DFT results

compound  space group  case  theory  remark  result
amorphous TiO₂ surface with an OH density of 4.1 nm⁻²  -  reaction [C2H5O]* + MoCl5 → Cl* + [C2H5O]MoCl4 at a full inhibitor layer of ethanol (bound by EtOH + OH* → C2H5O* + H2O; 4.1 per nm²), 1.46 nm² cell, gas at 10 Pa  transition-state theory on r²SCAN+rVV10  not checked against measurements; from a constrained structure, not a true saddle; in the adsorbed product the ligand only bridges to the surface; one patch of a glass that a learned potential made; the constraint may raise the top; the products lie above the transition state; the separated products may be too high; with estimated vibrations  log10 of the net turnover frequency in s⁻¹ at 250 °C, neglecting competing reactions 4.1
the gas-phase dissociative ionization e⁻ + Ga(SH) → Ga + SH⁺ + 2 e⁻  -  -  ωB97M-V//ωB97X-D3(BJ)  not checked against measurements  thermochemical threshold at 0 K 13.92 eV
surface reaction C5* (ring) → CCCCC* on Rh(211)  -  ring-C5: a ring of bare carbon atoms  harmonic transition-state theory on RPBE//rev-vdW-DF2  the surface itself rearranges  lg(k_fwd/s⁻¹) at 200 °C 7.2; lg(k_fwd/s⁻¹) at 300 °C 8.3; lg(k_fwd/s⁻¹) at 400 °C 9.1
bare (111) face of platinum  -  tricarbonyl(trimethylenemethane)ruthenium adsorbed, 1.07 nm² cell  RPBE//r²SCAN+rVV10  not checked against measurements; its electronic state is in doubt; the adsorbed molecule has a nearly broken bond  adsorption energy of the intact molecule, negative when bound -1.03 eV
diamond cubic Si  Fd-3m  As on Si's site next to interstitial Si, charge +1, atom: As with 5 Si at 2.36 to 3.00 Å, part of the defect  PBEsol ΔSCF on r²SCAN geometries  such values missed their lab check; one k-point can split like atoms by about 0.3 eV; less sure, as charge may have moved towards the hole  As 3d BE shift referenced to the arsenic-on-silicon defect with charge +1 -0.55 eV
the reaction Al(CH3CH(CH2)CH3)2(Cp)* → Al(CH3CH(CH2)CH3)(Cp)* + CH3CH(CH2)CH3* on Al/Ir-terminated IrAl(110)  -  -  optB88-vdW//rev-vdW-DF2  this method puts whole depositions too far uphill  reaction energy with each species adsorbed separately -0.40 eV
a-SiO₂ (4.1 OH/nm²)  -  band of the Si-O stretch of O bonded to Hf and Si (the higher in wavenumber of 2 such; one mode per cell) at the reacting site after the step O-H* + O-Hf(NEtMe)3* → (O)2Hf(NEtMe)2* + HNEtMe (earlier: Hf(NEtMe)4 binds at O-H and loses NEtMe as HNEtMe), 1.5 nm² cell  r²SCAN+rVV10  such values missed their lab check in r2SCAN+rVV10; one small patch, and a learned potential made the glass; the product may have lower forms  harmonic frequency ω 1031 1/cm; harmonic frequency with H replaced by D 1020 1/cm
bixbyite In2O3  Ia-3  vacancy of In next to interstitial H, charge -1, spin 1/2, on the In site with 6 O at a mean 2.19 Å, about C1 symmetry, nucleus: O with 1 H at 2.05 Å and 3 In at 2.14 to 2.15 Å, 2.98 Å from the atom with the most spin  HSE06  this charge is never the stable one  smallest-magnitude principal value of the ¹⁷O hyperfine tensor -0.13 MHz; ¹⁷O principal hyperfine coupling constant (middle by magnitude) 0.25 MHz; ¹⁷O A-tensor eigenvalue of largest magnitude -13.6 MHz; core-polarisation term of the isotropic ¹⁷O HFCC 3.58 MHz
(100)-(2×1) Si₀.₅Ge₀.₅ with one H on each dimer atom  -  etch step (*Ge)2(*GeH)SiH + HF(g) → (*Ge)2SiHF + *GeH2 (HF breaking the Si-Ge dimer bond), at a site where one Si atom starts bonded to H at 1.49, Ge at 2.38, Ge at 2.39, Ge at 2.44 Å, 1.22 nm² cell  r²SCAN+rVV10  not checked against measurements; one random arrangement of the alloy  binding energy of the reactant on the surface before reaction (negative if bound) -0.23 eV; ΔE from the separated reactants to the product -1.16 eV
orthorhombic Ni₆Mo₂P₃  Pmmn, No. 59  r2SCAN structure, axes a < c < b  HSE06 + Boltzmann transport with a constant mean free path  not checked against measurements  transverse ordinary magnetoresistance Δρ/ρ0 (three-axis mean, B × mean free path = 100 T·nm) 2.7 %; transverse ordinary magnetoresistance Δρ/ρ0 (three-axis mean, B × mean free path = 1000 T·nm) 61 %; longitudinal orbital magnetoresistance Δρ/ρ at Bℓ = 100 T nm, averaged over three axes 1.3 %; longitudinal orbital magnetoresistance Δρ/ρ at Bℓ = 1000 T nm, averaged over three axes 22 %
B4-type GaN with 50% of its cation sites occupied by Sc, columnar dopant ordering along the c axis  -  stress-free, Ga24Sc24N48 cell  HSE06  not checked against measurements  longitudinal sound velocity v33^D 6.95 km s⁻¹
monoclinic Ga₂O₃ (β phase, C2/m) with a substitutional Hf density of 9.5×10²⁰/cm³ (2.5% of the Ga lattice sites)  -  periodic array of neutral dopants, site beside 6 O, at the undoped r2SCAN lattice, no spin-orbit coupling  LAK on r²SCAN geometries  not checked against measurements  band velocity renormalization v/v_undoped at the Fermi surface (corrected for Brillouin-zone folding) 0.98; Bloch character of the unfolded band at the Fermi energy 98 %; contribution of hafnium orbitals to the band on the Fermi surface (FS) 0.9 %; projected weight of the undoped band on the atom to be replaced, at the Fermi surface 1.3 %
gas-phase dissociative electron attachment e⁻ + SiCpF3 → SiCpF2 + F⁻  -  -  B2GP-PLYP-D3(BJ)//ωB97X-D3(BJ)  not checked against measurements  thermochemical threshold at 0 K 3.55 eV
O at the Σ7 [1̄11] symmetric tilt boundary with a (321) boundary plane in bcc W  -  one solute atom per 0.94 nm²  RPBE  only its sign in r2SCAN was checked against measurements  effect of solute on work of separation, per solute atom, Rice-Wang (positive = cohesion-enhancing, negative = embrittling), ground-state solute site on either fracture surface -2.60 eV
a-Si₃N₄ surface bearing 4.3 NH₂ groups and 4.3 NH groups per nm²  -  H2 adsorbed on a full inhibitor layer of butanoic acid (bound by nPrCOOH + NH2* → C4H7O2* + NH3; 4.3 per nm²), 1.16 nm² cell  ωB97M-V//r²SCAN+rVV10  r2SCAN+rVV10 missed its lab check on layers' densities and losses; one patch of a glass that a learned potential made; the slab has a lower form  adsorption energy of the intact molecule, negative when bound -0.10 eV
amorphous InGaZnO₄ quenched at 3 K/ps  -  Ga atom (neighbours O at 1.79, 1.80 and 1.85 Å; H at 1.68 Å; nearest metal Zn at 2.96 Å; 1.64 Å from the defect) at an O vacancy holding one H (charge +1; as H on metal; the missing O was bonded to 2 In, 1 Ga and 1 Zn; nearest metals Ga at 1.6 Å, Zn at 2.0 Å, In at 2.2 Å, In at 2.6 Å and Zn at 3.3 Å)  r²SCAN ΔSCF  not checked against measurements; a learned potential made the glass; without the cell's charged background, about 0.2 eV higher per unit of positive charge  core-electron binding energy shift ΔCEBE of Ga 2p from the Ga mean in the defect-free film 0.37 eV
substitution step from [VO₂(OH)₂]⁻ to [VO₂(H₂PO₄)(OH)]⁻ in water (H₃PO₄ consumed, H₂O released)  -  ligand, in any protonation state: phosphate  r²SCAN-D4/SMD//B3LYP-D4 with 12 explicit outer waters  not checked against measurements, and ωB97M-V/SMD's mean absolute error on binding constants is 1.8 log units  base-10 logarithm of the equilibrium constant at 25 °C 1.3
cleavage of hydrogen from surface-bound SiHF, with SiF and H both staying adsorbed, on tetragonal MoSi₂(112) terminated by silicon  -  -  rev-vdW-DF2  not checked against measurements; the surface itself rearranges  reaction energy with each species adsorbed separately -0.11 eV
alpha-SnO  P4/nmm  Ba on Sn's site, with the pure elements as reservoirs  HSE06  an unsure finite-size correction; not checked against measurements  E_form (EF at midgap) -2.77 eV; ground-state defect charge for EF − EV = Eg/2 0.00 e; energy of formation for net charge 0 with the electron chemical potential at the VBM -2.77 eV
cubic GaAs  -  Ru dopant on a Ga site (Ru_Ga), charge +1  r2SCAN  -  Ru–As interatomic distance (4 closest As neighbours) 2.37 Å; k_stretch(Ru–As) for the 4 nearest As atoms 9.3 eV/Å²
baddeleyite-type HfO₂  -  Sn dopant on a Hf site (Sn_Hf)  DD-RSH-CAM  this charge state isn't settled  distance between Sn and its nearest neighbor O in the +2 charge state 2.01 Å; magnitude of the Sn displacement from its lattice site for defect charge +2 0.23 Å; distance between Sn and its nearest neighbor O in the 0 charge state 2.02 Å; magnitude of the Sn displacement from its lattice site for defect charge 0 0.05 Å; distance between Sn and its nearest neighbor O in the -2 charge state 2.10 Å; magnitude of the Sn displacement from its lattice site for defect charge -2 0.16 Å
single Mo adatom on Co(0001) with Mg in a quarter of its top layer  -  -  RPBE  the same calculation in r2SCAN+rVV10 missed its lab check on metal adatoms; the adatom is metastable, as it's lower once it enters or rearranges the surface; the added element's arrangement is assumed  adsorption energy referenced to the isolated gas-phase atom (negative if bound) -3.744 eV
the reaction CHCHCCHCH* → CHCHC* + C2H2* on Al-terminated θ-CuAl2(001)  -  -  optB88-vdW//rev-vdW-DF2  not checked against measurements  reaction energy with each species adsorbed separately 0.58 eV
Ru(101̄1) with adsorbed cyclo-CH₂CH₂CH₂CH₂CHCH  -  -  rev-vdW-DF2  -  change in zero-point energy upon adsorption -0.08 eV; sum of net atomic Bader charges over the adsorbate -0.29 e; adsorption-induced work function change at a coverage of one adsorbate per 0.93 nm² -0.90 eV; highest-frequency harmonic mode of the adsorbate 2975 1/cm